Simulation summary

[LDA] InScYN3 (I4mm, no. 107), (110) slab, film 4.7 angstroms in thickness (remark: doubtful: it includes the strain energy of another functional's geometry): surface energy per unit area = 1.17 J/m²
[WC] FeMnNi2 (P4/mmm, no. 123), (110) slab, film 7.4 angstroms in thickness (remark: doubtful: it includes the strain energy of another functional's geometry): surface energy per unit area = 2.33 J/m²
[PBE] GeSi2N4 (P21/m, no. 11), (010) slab, film 7.4 angstroms in thickness (remark: doubtful: it includes the strain energy of another functional's geometry): surface energy per unit area = 2.40 J/m²
[PBE] PdCo (P-6m2, no. 187), (11-20) slab, film 5.3 angstroms in thickness (remark: doubtful: it includes the strain energy of another functional's geometry): surface energy per unit area = 1.91 J/m²
[r2SCAN] NiW (P4/mmm, no. 123), (110) slab, film 7.5 angstroms in thickness: surface energy per unit area = 2.92 J/m²
[PBEsol] ZrO2 (P42/nmc, no. 137), (100) slab, film 9.0 angstroms in thickness: surface energy per unit area = 1.51 J/m²; vs observed: ZrO2 (tetragonal, P42/nmc): mean surface energy 0.9 J/m² (nanostructure, surface enthalpy, nanocrystalline samples, area from XRD crystallite size, oxide melt solution calorimetry)
[PET-MAD-S 1.6 (machine-learned potential)] orthorhombic Cu2GeSe3 (Imm2, no. 44), (010) slab, film 11.9 angstroms in thickness: surface energy per unit area = 0.30 J/m²
[r2SCAN] half-Heusler NiTiSi, (110) slab, film 7.9 angstroms in thickness (remark: doubtful: it includes the strain energy of another functional's geometry): surface energy per unit area = 2.55 J/m²
[PBE] CeLaO2Te (I4mm, no. 107), (100) slab, film 4.1 angstroms in thickness: surface energy per unit area = 0.63 J/m²
[LDA] orthorhombic PtSi, (010) slab, film 7.2 angstroms in thickness (remark: doubtful: it includes the strain energy of another functional's geometry): surface energy per unit area = 1.79 J/m²
[optB88-vdW] AlInO3 (P63/mmc), (10-10) surface, 11.3 Å film (remark: doubtful: it includes the strain energy of another functional's geometry): surface energy per unit area = 1.20 J/m²
[MEAM (force field)] L11 CuNi (R-3m, no. 166), (11-20) slab, film 4.9 angstroms in thickness: surface energy per unit area = 1.65 J/m²
[MACE-MPA-0 (machine-learned potential)] ZnMgO2 (R-3m, no. 166), (11-20) slab, film 6.0 angstroms in thickness: surface energy per unit area = 1.66 J/m²
[revPBE] PbAu2Ca2 (P4/mbm, no. 127), (100) slab, film 7.9 angstroms in thickness (remark: doubtful: it includes the strain energy of another functional's geometry): surface energy per unit area = 0.63 J/m²
[optB88-vdW] orthorhombic NiGe, (010) slab, film 6.9 angstroms in thickness (remark: doubtful: it includes the strain energy of another functional's geometry): surface energy per unit area = 1.63 J/m²
[rev-vdW-DF2] Ti (P6/mmm, no. 191), (10-10) slab, film 18.5 angstroms in thickness (remark: doubtful: it includes the strain energy of another functional's geometry): surface energy per unit area = 2.56 J/m²; vs observed: Ti (phase not stated): mean surface energy 1.7 J/m² (high temperature, printed temperature unit doubtful)
[PET-OMAD-S (machine-learned potential)] wurtzite AlN (P63mc, no. 186), (11-20) slab, film 9.4 angstroms in thickness: surface energy per unit area = 2.37 J/m²
[PBE] HfTiCN (R3m, no. 160), (11-20) slab, film 9.4 angstroms in thickness (remark: doubtful: it includes the strain energy of another functional's geometry): surface energy per unit area = 3.22 J/m²
[PBE] Ti6CN5 (C2/m, no. 12), (010) slab, film 4.5 angstroms in thickness: surface energy per unit area = 2.78 J/m²
[PBE] Ga2GeSiO7 (Cm, no. 8), (010) slab, film 8.1 angstroms in thickness: surface energy per unit area = 1.32 J/m²
[PBE] PtIrGeSi (P21/m, no. 11), (010) slab, film 5.5 angstroms in thickness: surface energy per unit area = 1.58 J/m²
[PBE+D3(BJ)] wurtzite CdTe (P63mc, no. 186), (11-20) slab, film 9.4 angstroms in thickness (remark: doubtful: it includes the strain energy of another functional's geometry): surface energy per unit area = 0.39 J/m²
[PBEsol] GaAl4As5 (I-4), (100) surface, 9.0 Å film: surface energy per unit area = 1.25 J/m²
[PBEsol] CoRh (P-6m2, no. 187), (11-20) slab, film 5.2 angstroms in thickness: surface energy per unit area = 2.77 J/m²
[optB86b-vdW] TiZr (P-3m1, no. 164), (10-10) slab, film 5.3 angstroms in thickness (remark: doubtful: it includes the strain energy of another functional's geometry): surface energy per unit area = 1.92 J/m²
[SevenNet-0 (machine-learned potential)] GaInCu2O4 (P-3m1, no. 164), (11-20) slab, film 8.0 angstroms in thickness: surface energy per unit area = 0.60 J/m²
[PET-OMAD-S (machine-learned potential)] TiMo4 (Fmmm), (010) surface, 9.0 Å film: surface energy per unit area = 2.72 J/m²
[PET-OMat-S (machine-learned potential)] Pd2CoTi3Ge3 (Amm2, no. 38), (010) slab, film 5.7 angstroms in thickness: surface energy per unit area = 1.79 J/m²
[PBE] ZrSiS (P4/nmm, no. 129), (100) slab, film 8.8 angstroms in thickness (remark: doubtful: it includes the strain energy of another functional's geometry): surface energy per unit area = 1.64 J/m²
[PBE] CdMgO2 (P4/mmm, no. 123), (110) slab, film 6.9 angstroms in thickness: surface energy per unit area = 0.49 J/m²
[PBE] Ti2WSi6 (C2/m), (100) surface, 8.1 Å film (remark: doubtful: it includes the strain energy of another functional's geometry): surface energy per unit area = 1.73 J/m²
[PBEsol] AlNO4 (P21, no. 4), (100) slab, film 11.6 angstroms in thickness: surface energy per unit area = -0.83 J/m²